DFT results

Within PBE0-D3(BJ)//ωB97X-D3(BJ), the gas-phase protolysis Mo(CH2CHCH2)Cp(CO)2 + (CH3)2NNH2 → Mo(CH3N(CH3)NH)Cp(CO)2 + CH3CHCH2 (remark: the same calculation in ωB97M-V missed its lab check on activation energies) is found to have a 298 K activation enthalpy for the singlet channel measured from the separated-reactant asymptote of 106.8 kJ mol⁻¹. the gas-phase formation of TiH₂(CH₃)Cl and SiH₃Cl from TiH(CH₃)Cl₂ and SiH₄ via ligand exchange was studied in PW6B95-D3(BJ)//ωB97X-D3(BJ) (remark: not checked against measurements; the saddle lies below the separated products), where its 298 K activation enthalpy for the singlet channel measured from the separated-reactant asymptote equals 96.8 kJ mol⁻¹. Within PBE0-D3(BJ)//ωB97X-D3(BJ), SiCl(CH₃)₂(NH₂) + NH₃ → SiCl(CH₃)(NH₂)₂ + CH₄ (gas-phase protonolysis) (remark: the same calculation in ωB97M-V missed its lab check on activation energies) is found to have a 298 K activation enthalpy for the singlet channel measured from the separated-reactant asymptote of 159.0 kJ mol⁻¹. the gas-phase reaction HfCp2Cl2 + cyclo[OSiH2OSiH2OSiH2] → Hf(OSiH2OSiH2OSiH2(cyclo[CHCHCHCHCH]))CpCl2 (second reactant: a molecular model of a siloxane ring of three Si; surface modeled: silica) was studied in PW6B95-D3(BJ)//ωB97X-D3(BJ) (remark: not checked against measurements; another of the model's groups binds in the highest saddle, which may lie too low), where its 298 K activation enthalpy for the singlet channel measured from the separated-reactant asymptote equals 133.0 kJ mol⁻¹.